DFT results

crystal  symmetry  system  functional  remark  result  expt.
GaTi4SiC2  P-6m2, no. 187  neutral antisite Ga on the Ti sublattice (site 2 of 2), vs. pure elements, 32 atoms/cell  PET-OMat-S (machine-learned potential)  -  formation energy 3.00 eV  -
Cd2Zn3Hg3S6Se2  P1  -  PBEsol+D3  doubtful: it includes the strain energy of another functional's geometry  formation energy -0.56 eV per atom  -
MgNaRbO2  -  slab cut parallel to the (001) plane, approximately 9 Å thick, indexed in the ordered unit cell, with Cs on the outermost Rb sites  PBEsol  -  mean distance to the nearest neighbour 2.183 Å; height between the outermost atoms 8.608 Å; distance from a replaced site to the nearest atom of the rest of the film 2.959 Å  -
Al2WTi3  P4/mmm, no. 123  Re substituting for W, 1 out of 4  PBEsol+DMFT  -  largest lasting moment of a d shell in the paramagnet 0.281 μB; largest instantaneous moment of a d shell 1.675 μB  -
RuHfSb  F-43m, no. 216  (110) slab, 4.4 Å thick film  r²SCAN+SOC  -  work function 4.05 eV  -
CuPt5  C2/m, no. 12  (100) slab, 17.4 Å thick film  HSE06  -  theoretical band gap 0.00 eV  -
ordered CaMg0.5Zn0.5Bi2  I-4m2, no. 119  neutral missing Ca atom, 32-atom host supercell  PBEsol  doubtful  density of states within about 0.4 eV of the Fermi level 0.290 states/eV per atom  -
Pt5Rh2Ag2  Imm2, no. 44  -  PET-OMAD-S (machine-learned potential)  -  formation energy 0.10 eV per atom  -
Sn2BaGe2  I4/mmm, no. 139  -  r2SCAN  -  formation energy -0.25 eV per atom  -
ReTa9Si17  C2, no. 5  -  vdW-DF2  -  density of states within about 0.4 eV of the Fermi level 0.362 states/eV per atom  -
Zn2Au4YMg  -  slab cut parallel to the (11-20) plane, roughly 9 angstroms thick  HSE06  -  theoretical band gap 0.00 eV  -
Al7P2As5  Cm, no. 8  neutral missing Al atom (site 5 of 7), vs. pure elements, 42 atoms/cell  SevenNet-l3i5+D3(BJ) (machine-learned potential)  -  formation energy 2.72 eV  -
B5P2AsBiSb  P1, no. 1  -  PBEsol  -  bulk modulus 130 GPa  -
Al9In2GeAs2Sb10  Pm, no. 6  dopants close together  r2SCAN  doubtful: the cell, or its vacuum, may be too small for this result  interaction energy of the pair (negative for attraction) -0.063 eV  -
pyrite lithium superoxide  -  (001) slab, 12.0 Å thick film  rev-vdW-DF2  -  work function 5.34 eV  -
Tl3SbAs2Te6  C2/m, no. 12  -  HSE06  -  mean electron effective mass 0.11 electron masses  -
HgGaAlS3Se  P1  Sb substituting for Hg, 1 in 5  r2SCAN  -  lattice constant a 5.691 Å; lattice constant b 5.796 Å; lattice constant c 6.472 Å; mean distance from the doped site to its 4 nearest neighbours 2.801 Å; change in volume per atom 2.217 %  -
VMg4O5  I4/m, no. 87  -  r2SCAN  not the ground state  formation energy -2.80 eV per atom  -
magnesium orthosilicate  P-3m1, no. 164  Ga substituting for Mg (site 1 of 2), 1 out of 12  vdW-DF-cx  -  net spin moment of the cell 1 μB; largest spin moment on one atom 0.491 μB  -
CdPb4S5  I4, no. 79  Ga substituting for Cd, 1 out of 4  HSE06  -  theoretical widest gap near the Fermi level 1.453 eV; theoretical gap between filled and empty levels 0.000 eV  -
Al2SrTe4  -  slab cut parallel to the (100) plane, approximately 12 Å thick, indexed in the ordered unit cell, with Se on the outermost Te sites  HSE06  -  ionization potential 5.89 eV  -
CdRb4Cl6  R-3c, no. 167  -  HSE06  -  lattice constant a 12.62 Å; lattice constant c 15.71 Å  a = 12.439, c = 15.57 Å (K4CdCl6 type)
Si2Te2I  P-1  P substituting for Si (next to 1 Si and 3 Te), 1 in 12  HSE06+D3(BJ)  -  theoretical gap between filled and empty levels 0.780 eV; net spin moment of the cell 1 μB; largest spin moment on one atom 0.245 μB  -
6H-BaFeO3  P63/mmc  Se substituting for Fe (site 1 of 2), 1 in 6  PBEsol  -  density of states within about 0.4 eV of the Fermi level 0.326 states/eV per atom; spin polarisation near the Fermi level -85.86 %; net spin moment of the cell 14 μB; largest spin moment on one atom 3.381 μB  -
W16Ge4GaSi27  I4mm, no. 107  -  r²SCAN+SOC  -  density of states within about 0.4 eV of the Fermi level 0.161 states/eV per atom  -
AuPd2Ba  R-3m, no. 166  (10-10) slab, 4.0 Å thick film  MS-B86bl  -  density of states within about 0.2 eV of the Fermi level 0.456 states/eV per atom  -
Y5As3  P-31m  -  HSE06  -  density of states within about 0.4 eV of the Fermi level 0.577 states/eV per atom  -
SnZnCoRh  F-43m, no. 216  (110) slab, 8.6 Å thick film  LDA  -  density of states within about 0.2 eV of the Fermi level 0.735 states/eV per atom; spin polarisation near the Fermi level -3.75 %; largest spin moment on one atom 0.065 μB  -
ordered Zr0.5Ti0.5Pd  P4/mmm, no. 123  -  HSEsol  -  density of states within about 0.2 eV of the Fermi level 0.656 states/eV per atom; mean Fermi velocity 4.939 10⁵ m/s  -
Ta2Zr3C5  C2/m, no. 12  (100) slab, 9.3 Å thick film  HSEsol  doubtful: it includes the strain energy of another functional's geometry  surface energy 4.67 J/m²  -
Ga3Al5P8  R3m  neutral Ga vacancy (site 3 of 3), 48-atom cell  r2SCAN  -  mean outward shift of the defect site's first shell of neighbours -0.076 Å; largest shift of a host atom 0.122 Å  -
Al6As5Sb  Pmm2, no. 25  Si substituting for Al (site 1 of 4), 1 out of 12  r2SCAN  doubtful  substitution energy 2.04 eV  -